triclinic Ag2Al2S2TeSe [P1], P1-ordered, unlike-pair fraction 50%
functional: hybrid DFT (HSE06)
energy relative to the P1 order with 67% unlike pairs: 184.6 meV/atom

Zr3S2Te2Se2 [P1], P1 order with 60% unlike pairs
functional: HSE06+D3(BJ)
remark: doubtful: it includes the strain energy of another functional's geometry
energy relative to the P1 order with 67% unlike pairs: 0.872 meV/atom

triclinic HfZr2S5Te [P1], P1-ordered, unlike-pair fraction 44%
functional: B1WC
remark: doubtful: it includes the strain energy of another functional's geometry
energy relative to the P1 order with 67% unlike pairs: 0.715 meV/atom

triclinic Ag2CdGeTe3S [P1], P1-ordered, unlike-pair fraction 50%
functional: PET-OMat-S (machine-learned potential)
energy relative to the P1 order with 67% unlike pairs: 6.739 meV/atom

triclinic Zn5Te2SSe2 [P1], P1-ordered, unlike-pair fraction 39%
functional: vdW-DF-cx
remark: doubtful: it includes the strain energy of another functional's geometry
energy relative to the P1 order with 67% unlike pairs: 1.358 meV/atom

monoclinic MgIn2SeSTe2 [Cm]
functional: DFT (r2SCAN)
energy relative to the P1 order with 67% unlike pairs: 11.86 meV/atom